First-principles data

When monoclinic ordered Mn2Se2.5S0.5 in No. 12 is calculated with r²SCAN, the states at the Fermi level is 0.28 per eV per atom.
We ran r²SCAN on orthorhombic In2ZnMg2 in No. 38 and found that its states at the Fermi level is 0.38 per eV per atom.
We ran r²SCAN on tetragonal Al2Ir2Mn2TaHf in No. 115 and found that its states at the Fermi level is 0.51 per eV per atom.
When orthorhombic Sn3Au2Y2 in No. 63 is calculated with r²SCAN, the states at the Fermi level is 0.30 per eV per atom.
We ran r2SCAN+rVV10 on monoclinic PbInSr2P in No. 11 and found that its states at the Fermi level is 0.033 per eV per atom.
We ran r²SCAN on monoclinic Ag3Pd4Mg2 in No. 12 and found that its states at the Fermi level is 0.28 per eV per atom.
When Mn16SiC4 in C2/m is calculated with r²SCAN, the states at the Fermi level is 0.39 per eV per atom.
When tetragonal NiFe2Cr in No. 139 is calculated with r²SCAN, the states at the Fermi level is 0.54 per eV per atom.